Calculations on FeCo3Si4 (space group R3, #146) with r2SCAN yield a unit cell dimension a of 6.225 Å and a unit-cell parameter c of 7.605 Å.

Calculations on Hf2TiTe9 (space group P-1, #2) with HSE12s yield a calculated band-gap energy of 0.00 eV.

Calculations on an AuIn(10-10) slab (space group P63/mmc, #194) (d_slab = 3.7 Å) with HSE06 yield a WF of 4.03 eV.

With r²SCAN+SOC, we obtain for neutral scandium on the magnesium site (site 1 of 2) in Mg3ScPt12 (space group P4/mmm, #123) (32-site supercell, all Δμ = 0 relative to the elemental phases) (remark: doubtful: it includes the strain energy of another functional's geometry) a formation energy E_f of -2.10 eV.

With rev-vdW-DF2, we obtain for MoWTe4 (space group Pmn21, #31) (remark: doubtful: it includes the strain energy of another functional's geometry) an alloy formation enthalpy from the P21/m parent compounds MoTe2 and WTe2 of 0.308 meV/atom.

With HSE06, we obtain for a gold-on-platinum substitution in Ca2RhPt3 (space group R-3m, #166) (1 in every 12 substituted) an electronic DOS in a window of about ±0.4 eV centered on the Fermi energy of 0.427 states/eV per atom.

With PBEsol, we obtain for a zirconium-on-titanium substitution (14-fold site) in Ti3Mo2Ni (space group P4/mmm, #123) (Zr doping level: 8.33%) an electronic DOS in a window of about ±0.4 eV centered on the Fermi energy of 1.072 states/eV per atom.

Calculations on Mg2TeS5 (space group C2/c, #15) with rMGGAC yield an electronic DOS in a window of about ±0.4 eV centered on the Fermi energy of 0.127 states/eV per atom.

With r2SCAN, we obtain for a zirconium-on-yttrium substitution (next to 12 Si) in Y2PtSi3 (space group P6/mmm, #191) (1 in every 8 substituted) a unit cell dimension a of 8.076 Å, a unit-cell parameter c of 4.068 Å, a ⟨d⟩ from the doped site to its 12 NNs of 3.061 Å and a relative change in mean atomic volume of -1.740 %.

Calculations on As substituting for Te (site 3 of 5) in a sheet of In2Ga4Te5Se (1 in 15) with HSE06 (remark: doubtful) yield a WF of 5.41 eV.

With r²SCAN+D3(BJ), we obtain for HfZrSeO5 (space group Pm, #6) a calculated band-gap energy of 1.20 eV.

Calculations on In3Te (space group R-3m, #166) with r2SCAN yield an electronic DOS in a window of about ±0.4 eV centered on the Fermi energy of 0.404 states/eV per atom.

Calculations on an aluminum-on-zinc substitution (site 1 of 2) in phenacite-type Zn2GeO4 (1 in every 12 substituted) with PBEsol (remark: doubtful) yield a substitutional energy of -2.52 eV.

Calculations on CaAuAl4Ge2 (space group R-3m, #166) with HSE06 yield an electronic DOS in a window of about ±0.4 eV centered on the Fermi energy of 0.156 states/eV per atom.

Calculations on a neutral interstitial oxygen atom in Mg4RhNi (space group I422, #97) (24 atoms/cell) with PBEsol yield an electronic DOS in a window of about ±0.4 eV centered on the Fermi energy of 0.446 states/eV per atom.

Calculations on neutral copper on the sulfur site (next to 3 Cu and 1 Zr) in a sheet of Cu2ZrS3 (36 atoms/cell) with r2SCAN (remark: doubtful) yield an EA of 4.35 eV.

Calculations on a phosphorus-on-boron substitution in Mg3BN3 (space group P4/mmm, #123) (1 in every 8 substituted) with LDA yield a calculated largest energy gap near the Fermi level of 0.920 eV and a calculated HOMO-LUMO gap of 0.000 eV.

With PBEsol, we obtain for GaSeS (space group P1, #1) a unit cell dimension a of 3.758 Å, a lattice parameter b of 5.716 Å and a unit-cell parameter c of 6.808 Å.

Calculations on neutral titanium on the niobium site (site 2 of 3) in Ti4Nb3 (space group P21/m, #11) (28 atoms/cell) with PBEsol yield an electronic DOS in a window of about ±0.4 eV centered on the Fermi energy of 1.579 states/eV per atom.

With r²SCAN+SOC, we obtain for a neutral platinum vacancy in TaPt2 (space group Immm, #71) (27-atom cell, Ta-rich growth conditions) a formation energy E_f of 1.24 eV.

With r²SCAN-L, we obtain for the (100) surface of Nb3Si2 (space group P4/mbm) (13.4 Å film) a WF of 4.18 eV.

With BEEF-vdW, we obtain for the (110) surface of VW8 (space group I4/mmm) (19.9 Å film) (remark: doubtful: it includes the strain energy of another functional's geometry) a surface energy per unit area of 3.40 J m⁻².

Calculations on an arsenic-on-germanium substitution in A15 V3Ge (1 in every 8 substituted) with HSE06 yield a substitutional energy of -0.83 eV.

With HSE06, we obtain for a CaPt2GeSi(100) slab (space group P4/nmm, #129) (d_slab = 10.6 Å) (remark: doubtful) a WF of 4.13 eV.

Calculations on a neutral yttrium vacancy (17-fold site) in Y3Ru2Al9 (space group Immm, #71) (42-site supercell, all Δμ = 0 relative to the elemental phases) with HSE06 (remark: doubtful: it includes the strain energy of another functional's geometry) yield a formation energy E_f of 4.68 eV.

Calculations on Fe2Pt3Ni4 (space group C2/m, #12) with r2SCAN yield an electronic DOS in a window of about ±0.4 eV centered on the Fermi energy of 0.751 states/eV per atom, a degree of spin polarisation around EF of -63.54 %, a shear modulus (VRH average) of 75.60 GPa, a Hill Young's modulus EH of 203.0 GPa, a maximum local spin moment of 3.284 μB and a Poisson's ratio from the Hill-averaged bulk and shear moduli of 0.343.

Calculations on CrPd2Au6 (space group C2/m, #12) with PET-OMat-S (machine-learned potential) (remark: not the ground state) yield an average volume per atom of 17.0 A^3/atom.

With r2SCAN, we obtain for a MnCoAlB2(010) slab (space group Amm2, #38) (d_slab = 7.2 Å) (remark: doubtful) a WF of 4.65 eV.

Calculations on a neutral O vacancy (site 3 of 4) in KLuW2O8 (space group C2/c) (48-atom cell) with r2SCAN yield a max. displacement of host atoms of 0.449 Å.

Calculations on TiCu3Zn4 (space group P4/mmm, #123) with HSE06 yield an electronic DOS in a window of about ±0.4 eV centered on the Fermi energy of 0.393 states/eV per atom.

Calculations on a hafnium-on-tantalum substitution (next to 4 Ta and 4 W) in Ta4W3 (space group R-3m, #166) (1 in every 16 substituted) with TM yield an electronic DOS in a window of about ±0.4 eV centered on the Fermi energy of 0.858 states/eV per atom.

Calculations on Ta3Nb3S8 (space group Pm, #6) with LDA (remark: doubtful: it includes the strain energy of another functional's geometry) yield a ΔHf of -1.27 eV per atom.